Crystal & Space group & Method & Result \\
\hline
Mg(VO)$_{2}$(PO$_{4}$)$_{2}$·4H$_{2}$O & I4/m & r²SCAN+U & in-plane electron effective mass m*$_{ab}$ 5.2 m0 \\
Cs$_{2}$Sr$_{2}$AsP & P4mm & r²SCAN+rVV10 & in-plane electron effective mass m*$_{ab}$ 0.26 m0; c-axis electron effective mass 0.37 m0 \\
C$_{18}$H$_{18}$OSi & P2$_{1}$ & r²SCAN+rVV10 & m$_{e}$* along b 13 m0; effective mass of electrons at an angle of 10° to the normal of the ab plane 16 m0; electron effective mass at 10° from the a axis 33 m0 \\
Gd$_{2}$W$_{4}$O$_{15}$ & P2$_{1}$/c & r2SCAN meta-GGA & electron effective mass perpendicular to the ab plane 5.7 m0; m$_{e}$* along b 7.9 m0; conduction-band effective mass along a 18 m0 \\